DFT results

| Formula | Space group | Functional | Result |
|---|---|---|---|
| RuPb₂ | I4/mcm | DFT-PBEsol | lowest zone-center optical phonon frequency (negative if imaginary) 48.08 1/cm |
| Nb₂GaSb₃ | P4̄m2 | OFR2 | V/N 20.1 Å³ per atom |